Simulation summary

According to PBEsol, Ni2AgSb in P4/mmm, no. 123 has a volume per atom of 14.3 Å³/atom. According to optPBE-vdW, Sr2HfSnSe6 in P4mm, no. 99 has an average DOS within approximately ±0.2 eV of the Fermi level of 0.424 states/eV per atom.